{"formula": "cubic TiMnRuRh", "sg": "No. 216", "xc": "r2SCAN meta-GGA", "states at the Fermi level [per eV per atom]": 0.86}
{"formula": "hexagonal La6ZnBi2", "sg": "No. 189", "xc": "r2SCAN+rVV10", "mean Bader charge (La) [e]": 0.88, "mean Bader charge (Zn) [e]": -1.72, "mean Bader charge (Bi) [e]": -1.77}